r2SCAN run on In-Ga-Zn oxide (amorphous, 1:3:2 metal atomic ratio), O atom (bonded to 1 Ga and 2 Zn; 3.84 Å from the defect) at interstitial H (charge +1; as a hydroxyl; nearest metals Zn at 2.4 Å, In at 2.5 Å, Zn at 2.6 Å, Ga at 2.8 Å and Zn at 3.5 Å) (remark: such values missed their lab check; a learned potential made the glass) finished: NQCC C_Q for ¹⁷O = 4.42 MHz, quadrupolar asymmetry parameter ηQ = 0.38
LAK on r²SCAN geometries run on non-crystalline Ga-Zn oxide of metal composition Ga:Zn = 1:5, O atom (bonded to 1 Ga and 2 Zn; 3.26 Å from the defect) at interstitial H (charge -1; as H on metal; nearest metals Zn at 1.6 Å, Zn at 1.7 Å, Zn at 2.5 Å, Zn at 3.0 Å and Ga at 3.0 Å) (remark: such values missed their lab check; a learned potential made the glass; usually not the lowest form at this charge; includes a lasting rearrangement of the glass) finished: NQCC C_Q for ¹⁷O = 4.07 MHz
r2SCAN run on amorphous Ga-Zn oxide (Ga:Zn = 2:1), O atom (bonded to 2 Ga and 1 Zn; 3.53 Å from the defect) at interstitial H (charge -1; as a hydroxyl; nearest metals Zn at 2.3 Å, Ga at 2.4 Å, Zn at 2.9 Å, Ga at 2.9 Å and Ga at 3.1 Å) (remark: such values missed their lab check; a learned potential made the glass; metals trap two of the electrons; includes a lasting rearrangement of the glass) finished: NQCC C_Q for ¹⁷O = 5.70 MHz, quadrupolar asymmetry parameter ηQ = 0.71
LAK on r²SCAN geometries run on amorphous In-Zn oxide (In:Zn = 2:1), O atom (bonded to 3 In and 1 Zn; 3.29 Å from the defect) at an O vacancy holding two H (charge +2; as one H on metal and a hydroxyl; the missing O was bonded to 4 In; nearest metals In at 1.9 Å, In at 2.0 Å, In at 2.4 Å, In at 2.6 Å and In at 3.3 Å) (remark: such values missed their lab check; a learned potential made the glass; includes a lasting rearrangement of the glass) finished: NQCC C_Q for ¹⁷O = 2.83 MHz
r2SCAN run on In-Ga-Zn oxide (amorphous, 3:2:1 metal atomic ratio), O atom (bonded to 3 In and 1 Zn at 2.02 to 2.34 Å), defect-free, quenched sample 6 (remark: such values missed their lab check; a learned potential made the glass) finished: NQCC C_Q for ¹⁷O = 2.93 MHz, quadrupolar asymmetry parameter ηQ = 0.30
r2SCAN run on non-crystalline In-Zn oxide of metal composition In:Zn = 1:3, O atom (bonded to 2 In and 2 Zn; 3.14 Å from the defect) at an O vacancy (charge 0; the missing O was bonded to 2 In and 2 Zn; nearest metals Zn at 1.8 Å, In at 2.2 Å, In at 2.2 Å, Zn at 2.4 Å and Zn at 3.1 Å) (remark: such values missed their lab check; a learned potential made the glass; it may ionize in a larger cell) finished: NQCC C_Q for ¹⁷O = 3.73 MHz, quadrupolar asymmetry parameter ηQ = 0.83
r2SCAN run on non-crystalline In-Ga oxide of metal composition In:Ga = 1:5, O atom (bonded to 3 Ga; to 2 Ga without the defect; 3.50 Å from the defect) at an O vacancy holding one H (charge -1; as H on metal; the missing O was bonded to 3 Ga; nearest metals Ga at 1.4 Å, Ga at 1.9 Å, Ga at 2.0 Å, Ga at 3.2 Å and Ga at 3.5 Å) (remark: such values missed their lab check; a learned potential made the glass; metals trap two of the electrons, and in HSE06 such forms are almost never as stable as charge +1) finished: NQCC C_Q for ¹⁷O = 6.39 MHz, quadrupolar asymmetry parameter ηQ = 0.34
r2SCAN run on In-Ga-Zn oxide (amorphous, 4:2:3 metal atomic ratio), O atom (bonded to 1 In, 1 Ga and 1 Zn; 3.02 Å from the defect) at interstitial H (charge -1; as H on metal; nearest metals Zn at 1.6 Å, In at 2.0 Å, Zn at 2.7 Å, Zn at 2.8 Å and Zn at 3.1 Å) (remark: such values missed their lab check; a learned potential made the glass; usually not the lowest form at this charge; includes a lasting rearrangement of the glass) finished: NQCC C_Q for ¹⁷O = 5.25 MHz, quadrupolar asymmetry parameter ηQ = 0.85
r2SCAN run on non-crystalline In-Ga oxide of metal composition In:Ga = 3:1, O atom (bonded to 4 In at 2.08 to 2.31 Å), defect-free, quenched sample 5 (remark: such values missed their lab check; a learned potential made the glass) finished: NQCC C_Q for ¹⁷O = -1.51 MHz, quadrupolar asymmetry parameter ηQ = 0.82
HSE06 on r²SCAN geometries run on amorphous In-Ga-Zn oxide (In:Ga:Zn = 2:1:3), O atom (bonded to 1 In and 2 Ga; 2.64 Å from the defect) at interstitial H (charge +1; as a hydroxyl; nearest metals Zn at 2.3 Å, Ga at 2.5 Å, Ga at 2.6 Å, In at 2.6 Å and In at 2.9 Å) (remark: such values missed their lab check; a learned potential made the glass) finished: NQCC C_Q for ¹⁷O = 4.43 MHz
r2SCAN run on amorphous In-Zn oxide (In:Zn = 1:1), O atom (bonded to 1 In and 3 Zn; 3.45 Å from the defect) at an O vacancy (charge +2; the missing O was bonded to 1 In and 2 Zn; nearest metals Zn at 2.0 Å, Zn at 2.1 Å, In at 2.2 Å, Zn at 3.4 Å and Zn at 3.6 Å) (remark: such values missed their lab check; a learned potential made the glass) finished: NQCC C_Q for ¹⁷O = 2.78 MHz, quadrupolar asymmetry parameter ηQ = 0.49
r2SCAN run on amorphous In-Ga oxide (In:Ga = 1:1), O atom (bonded to 1 In and 2 Ga at 1.86 to 2.15 Å) (the higher in coupling of 2 such), defect-free, quenched sample 6 (remark: such values missed their lab check; a learned potential made the glass) finished: NQCC C_Q for ¹⁷O = 5.27 MHz, quadrupolar asymmetry parameter ηQ = 0.82